Formula & Case & Theory & Remark & Average initial-state O 1s core-level binding energy shift relative to the same atoms in the defect-free structure [eV] \\
\hline
amorphous InGaZnO4 & 19 O atoms (those within 4 Å of the defect) at an O vacancy holding two H (charge 0; as two H on metals; the missing O was bonded to 1 In, 1 Ga and 1 Zn; nearest metals Ga at 1.9 Å, Zn at 2.3 Å, In at 2.5 Å, Ga at 2.8 Å and Ga at 3.1 Å) & DFT-r2SCAN & not checked against measurements; a learned potential made the glass; includes a lasting rearrangement of the glass & -0.02 \\